Calculated properties

Q: What does optB86b-vdW on r²SCAN geometries give for substitutional Ru (Ru_{Ta}) in cubic Ta (space group Im-3m, no. 229) (remark: not checked against measurements)?
A: The heat of solution of Ru from bulk ruthenium is -1.07 eV.

Q: What does RPBE on r²SCAN geometries give for Li replacing Ta (Li_{Ta}) in cubic TaC (space group Fm-3m, no. 225) (remark: not checked against measurements; may not be converged with the cell's size)?
A: The E_sol(Li), μ_Li = E_bulk(Li), μ_Ta = E_bulk(Ta) is 1.37 eV.